Calculated properties

Within r²SCAN+rVV10, C₁₂H₁₂Cl₂N₄O₄Pd in No. 9 is found to have an average Bader volume per Pd atom of 22.0 Å^3, an average Bader volume per C atom of 10.3 Å^3, an average Bader volume per O atom of 16.1 Å^3, an average Bader volume per N atom of 9.5 Å^3, an average Bader volume per H atom of 5.0 Å^3 and an average Bader volume per Cl atom of 32.0 Å^3.